Simulation summary

Calculations on the product complex of the gas-phase ligand exchange MnCp2 + AlCl3 → MnCpCl + AlCpCl2 (sextet) with ωB97X-D3(BJ) (ωB97X-V for some structures) (remark: a ground state's spin is unsure) yield a molar entropy at 298 K and 1 bar referenced to the isolated reactants of -163.2 J/(mol K). Calculations on the reactant complex of the gas-phase oxidative addition Rh(hfac)(CO)2 + N2H4 → Rh(hfac)(NH2)2(CO)2 (singlet; hfac: hexafluoroacetylacetonate) with ωB97X-D3(BJ) yield a molar entropy at 298 K and 1 bar referenced to the isolated reactants of -151.9 J/(mol K) and a q_Hirshfeld (first reactant fragment) of -0.23 e. Calculations on an intermediate of the gas-phase ligand exchange ZrF4 + TiCl4 → ZrClF3 + TiCl3F (singlet, with both the old and the new bonds) with ωB97X-D3(BJ) yield a molar entropy at 298 K and 1 bar referenced to the isolated reactants of -156.4 J/(mol K), a length of the extra zirconium-chlorine bond connecting the two reaction partners of 2.82 angstrom, a MBO(Zr–Cl) for the additional bond between reactants 1 and 2 of 0.26 and a q_Hirshfeld (first reactant fragment) of -0.18 e. With ωB97X-D3(BJ), we obtain for the gas-phase adduct of Nb(CH3)3Cl2 with SiH3N(CH3)2 preceding ligand exchange to Nb(N(CH3)2)(CH3)2Cl2 and SiH3CH3 (calculated as a singlet) a molar entropy at 298 K and 1 bar referenced to the isolated reactants of -211.8 J/(mol K) and a q_Hirshfeld (first reactant fragment) of -0.13 e. With ωB97X-D3(BJ), we obtain for the product complex of the gas-phase ligand exchange Ir(hfac)(CO)2 + Zn(C2H5)2 → Ir(C2H5)(CO)2 + Zn(C2H5)(hfac) (singlet; hfac: hexafluoroacetylacetonate) a molar entropy at 298 K and 1 bar referenced to the isolated reactants of -185.8 J/(mol K), a length of the extra iridium-zinc bond connecting the two reaction partners of 2.47 angstrom, a MBO(Ir–Zn) for the additional bond between reactants 1 and 2 of 0.56 and a q_Hirshfeld (first reactant fragment) of -0.09 e. Calculations on the reactant complex of the gas-phase ligand exchange Ti(CH3)2Cp2 + AlCl3 → Ti(CH3)Cp2Cl + Al(CH3)Cl2 (calculated as a singlet) with ωB97X-D3(BJ) yield a molar entropy at 298 K and 1 bar referenced to the isolated reactants of -165.8 J/(mol K), a length of the extra hydrogen-aluminum bond connecting the two reaction partners of 2.12 angstrom, a MBO(H–Al) for the additional bond between reactants 1 and 2 of 0.13 and a q_Hirshfeld (first reactant fragment) of 0.39 e. With ωB97X-D3(BJ), we obtain for the reactant adduct in the vapor-phase protolysis step Rh(NH2)3F3 + NH3 → Rh(NH2)4F2 + HF (spin doublet) (remark: spin-contaminated) a molar entropy at 298 K and 1 bar referenced to the isolated reactants of -134.6 J/(mol K), a length of the extra hydrogen-nitrogen bond connecting the two reaction partners of 1.83 angstrom, a MBO(H–N) for the additional bond between reactants 1 and 2 of 0.12, a q_Hirshfeld (first reactant fragment) of -0.05 e and an integrated spin density on the atoms of reactant 1 of 1.00. Calculations on the product complex of the gas-phase ligand exchange NiCl2 + SiH2I2 → NiClI + SiH2ClI (triplet) with ωB97X-D3(BJ) yield a molar entropy at 298 K and 1 bar referenced to the isolated reactants of -134.5 J/(mol K), a length of the extra nickel-iodine bond connecting the two reaction partners of 2.62 angstrom, a MBO(Ni–I) for the additional bond between reactants 1 and 2 of 0.54, a q_Hirshfeld (first reactant fragment) of -0.11 e and an integrated spin density on the atoms of reactant 1 of 1.74. With ωB97X-D3(BJ), we obtain for the entrance-channel complex of the gas-phase ScCl3 + GeH3 → ScCl2 + GeH3Cl abstraction (spin doublet) a molar entropy at 298 K and 1 bar referenced to the isolated reactants of -128.5 J/(mol K), a length of the extra scandium-germanium bond connecting the two reaction partners of 2.90 angstrom, a MBO(Sc–Ge) for the additional bond between reactants 1 and 2 of 0.44, a q_Hirshfeld (first reactant fragment) of -0.24 e and an integrated spin density on the atoms of reactant 1 of 0.33. Calculations on the reactant adduct in the vapor-phase protolysis step Pt(OH)Cl(CO)2 + H2O → Pt(OH)2(CO)2 + HCl (calculated as a singlet) with ωB97X-D3(BJ) yield a molar entropy at 298 K and 1 bar referenced to the isolated reactants of -126.6 J/(mol K) and a q_Hirshfeld (first reactant fragment) of 0.07 e. Calculations on the reactant complex of the gas-phase addition Ta((CH3)3CN)(N(CH3)2)3 + HCl → Ta((CH3)3CNH)(N(CH3)2)3Cl (calculated as a singlet) with ωB97X-D3(BJ) yield a molar entropy at 298 K and 1 bar referenced to the isolated reactants of -119.2 J/(mol K) and a q_Hirshfeld (first reactant fragment) of 0.18 e. Calculations on the product complex of the gas-phase abstraction TaH3Cp2 + Cl → TaH2Cp2 + HCl (spin doublet) with ωB97X-D3(BJ) yield a molar entropy at 298 K and 1 bar referenced to the isolated reactants of -98.7 J/(mol K), a q_Hirshfeld (first reactant fragment) of 0.20 e and an integrated spin density on the atoms of reactant 1 of 0.99. Calculations on the intermediate complex on the reactant side of the transition state for the gas-phase insertion IrCl(CO)3 + SiF2 → Ir(SiClF2)(CO)3 (calculated as a singlet) with ωB97X-D3(BJ) yield a molar entropy at 298 K and 1 bar referenced to the isolated reactants of -168.9 J/(mol K), a length of the extra carbon-silicon bond connecting the two reaction partners of 2.92 angstrom, a MBO(C–Si) for the additional bond between reactants 1 and 2 of 0.12 and a q_Hirshfeld (first reactant fragment) of -0.06 e. With ωB97X-D3(BJ), we obtain for an intermediate in the gas-phase ligand-exchange reaction GaH(CH3)2 + AlH3 → GaH2(CH3) + AlH2(CH3) (singlet, with both the reactant and the product bonds) a molar entropy at 298 K and 1 bar referenced to the isolated reactants of -152.8 J/(mol K), a length of the extra gallium-aluminum bond connecting the two reaction partners of 2.56 angstrom, a MBO(Ga–Al) for the additional bond between reactants 1 and 2 of 0.30 and a q_Hirshfeld (first reactant fragment) of 0.08 e. With ωB97X-D3(BJ), we obtain for an intermediate complex in the gas-phase oxidative addition reaction of Mo(CH2CHCHCH2)2 with H2 yielding MoH2(CH2CHCHCH2)2 (spin triplet, original bonds retained alongside the new ones) a molar entropy at 298 K and 1 bar referenced to the isolated reactants of -103.7 J/(mol K), a q_Hirshfeld (first reactant fragment) of -0.06 e and an integrated spin density on the atoms of reactant 1 of 1.92. Calculations on the reactant complex of the gas-phase oxidative addition Rh(Me-amd)(CO) + CH3CH2I → Rh(Me-amd)(C2H5)I(CO) (singlet; Me-amd: N,N'-dimethylacetamidinate) with ωB97X-D3(BJ) yield a molar entropy at 298 K and 1 bar referenced to the isolated reactants of -177.5 J/(mol K) and a q_Hirshfeld (first reactant fragment) of -0.20 e. Calculations on the product complex of the gas-phase protolysis Mo(CH2CHCH2)Cp(CO)2 + H2O2 → Mo(OOH)Cp(CO)2 + CH3CHCH2 (singlet) with ωB97X-D3(BJ) yield a molar entropy at 298 K and 1 bar referenced to the isolated reactants of -161.0 J/(mol K) and a q_Hirshfeld (first reactant fragment) of 0.27 e. With ωB97X-D3(BJ), we obtain for the reactant complex (RC) for PtF6 + CH3C(O)OH → Pt(CH3C(O)O)F5 + HF (protolysis, gas phase) (triplet multiplicity) a molar entropy at 298 K and 1 bar referenced to the isolated reactants of -136.7 J/(mol K), a q_Hirshfeld (first reactant fragment) of -0.51 e and an integrated spin density on the atoms of reactant 1 of 1.00. Calculations on the product complex of the gas-phase protolysis Ta((CH3)3CN)(N(CH3)2)3 + N2H4 → Ta((CH3)3CN)(N(CH3)2)2(NH2NH) + HN(CH3)2 (singlet) with ωB97X-D3(BJ) yield a molar entropy at 298 K and 1 bar referenced to the isolated reactants of -186.4 J/(mol K) and a q_Hirshfeld (first reactant fragment) of -0.05 e. With ωB97X-D3(BJ), we obtain for an intermediate of the gas-phase ligand exchange Rh(CH2CHCH2)(CO)2 + SiCl(CH3)3 → RhCl(CO)2 + Si(CH2CHCH2)(CH3)3 (singlet, whose only reacting bonds are the old Rh-C and the new Rh-Cl) a molar entropy at 298 K and 1 bar referenced to the isolated reactants of -184.2 J/(mol K), a length of the extra rhodium-silicon bond connecting the two reaction partners of 2.39 angstrom, a MBO(Rh–Si) for the additional bond between reactants 1 and 2 of 0.71 and a q_Hirshfeld (first reactant fragment) of 0.32 e. Calculations on the product complex of the gas-phase ligand exchange GaF3 + SnCl4 → GaClF2 + SnCl3F (singlet) with ωB97X-D3(BJ) yield a molar entropy at 298 K and 1 bar referenced to the isolated reactants of -147.1 J/(mol K), a length of the extra fluorine-tin bond connecting the two reaction partners of 2.18 angstrom, a MBO(F–Sn) for the additional bond between reactants 1 and 2 of 0.37 and a q_Hirshfeld (first reactant fragment) of -0.07 e. With ωB97X-D3(BJ), we obtain for the reactant complex of the gas-phase abstraction ScCp2Cl + SiCl3 → ScCp2 + SiCl4 (spin doublet) a molar entropy at 298 K and 1 bar referenced to the isolated reactants of -190.3 J/(mol K), a length of the extra scandium-chlorine bond connecting the two reaction partners of 2.67 angstrom, a MBO(Sc–Cl) for the additional bond between reactants 1 and 2 of 0.41, a q_Hirshfeld (first reactant fragment) of 0.03 e and an integrated spin density on the atoms of reactant 1 of 0.20. With ωB97X-D3(BJ), we obtain for the reactant complex of the gas-phase protolysis MoHCp(CO)3 + HCOOH → Mo(HCOO)Cp(CO)3 + H2 (singlet) a molar entropy at 298 K and 1 bar referenced to the isolated reactants of -142.2 J/(mol K) and a q_Hirshfeld (first reactant fragment) of 0.03 e. With ωB97X-D3(BJ), we obtain for the reactant complex of the gas-phase abstraction MoH2(EtCp)2 + NH2 → MoH(EtCp)2 + NH3 (doublet) a molar entropy at 298 K and 1 bar referenced to the isolated reactants of -110.3 J/(mol K), a q_Hirshfeld (first reactant fragment) of 0.04 e and an integrated spin density on the atoms of reactant 1 of 0.01.